Crystal	Symmetry	Case	Method	Remark	Result
Ta1 W1 (0 1 0) surface	P2/m, No. 10	11.3 Å thin film	r²SCAN	doubtful	D(E) averaged from about 0.2 eV below to about 0.2 eV above E_F 0.821 states/eV per atom
In1 K1 Te2 (1 0 1) surface	I4/mcm, No. 140	11.1 Å thin film	MACE-MPA-0 (machine-learned potential)	-	surface energy γ 0.3 J/m²
Co1 Cr1 (1 1 0) surface	P4/mmm, No. 123	3.5 Å thin film	GGA-PBEsol	doubtful	average distance from each atom to its closest neighbor 2.289 Å; slab thickness d between the centres of the outermost atoms 1.552 Å; shortest interatomic distance 2.268 Å
Mo1 S2 Se2 Ti1	P3m1, No. 156	neutral native Mo interstitial, pure-element reservoirs, 24-atom supercell	LDA	doubtful: it includes the strain energy of another functional's geometry	formation energy E_f -1.3 eV
alpha-Al2O3	R-3c	(0001) surface, 4.3 Å film	WC	-	ionisation energy 5.7 eV
In3 P1 Sb2	Imm2, No. 44	-	GGA-PBEsol	-	lattice constant a 4.458 Å; unit-cell edge length b 13.38 Å; unit cell dimension c 6.290 Å; calculated density 5.478 g/cm3; average distance from each atom to its closest neighbor 2.643 Å; shortest interatomic distance 2.550 Å
Al1 Co1 (11-20) surface	P-6m2, No. 187	4.1 Å thin film	GGA-PBEsol	-	D(E) averaged from about 0.2 eV below to about 0.2 eV above E_F 1.300 states/eV per atom; near-E_F spin polarization -52.13 %; largest local spin magnetic moment μ_spin 1.067 μB
Ge2 Se1 Sn1 Te2 (11-20) surface	P3m1, No. 156	4.1 Å thin film	HSE	-	calculated band gap E_g 1.1 eV